Calculated properties

crystal, case, theory, remark, result
isolated slab with 6 metal-atom layers built from bulk P42/nmc ZrO₂ in the (001) orientation, "indexed on a 3.6 × 3.6 × 5.2 Å cell, with 1 × (O replaced by NH) on each face per 26 Å² cell", r²SCAN+rVV10, not checked against measurements; sensitive to the arrangement of H; the k-mesh can miss a band edge, ionization energy averaged over both surfaces 5.75 eV; Eea averaged over the two sides 2.72 eV; computed electronic band gap (counting any surface states) 3.03 eV
unsupported (101) nanosheet comprising 6 cationic layers of orthorhombic Pca21-HfO₂, "polar axis c, with 1 × (F⁻ added on the positive face and O replaced by F on the negative face) per 36 Å² cell", r²SCAN+rVV10, the same calculation in HSE06 missed its lab check; the k-mesh can miss a band edge, bulk-referenced IP on the positive side of the polarization 7.33 eV; bulk-referenced IP on the negative side of the polarization 7.74 eV
"m-Hf₀.₅Zr₀.₅O₂ (001) slab in vacuum (P21/c, 6 cation layers)", "Hf and Zr in alternate planes, with 1 × (O replaced by NH) on each face per 27 Å² cell", r²SCAN+rVV10, the same calculation in HSE06 missed its lab check; sensitive to the arrangement of H; the k-mesh can miss a band edge, bulk-referenced IP of the surface with the higher vacuum energy 6.75 eV; depth of the bulk valence band maximum below the lower of the two surface vacuum levels 6.62 eV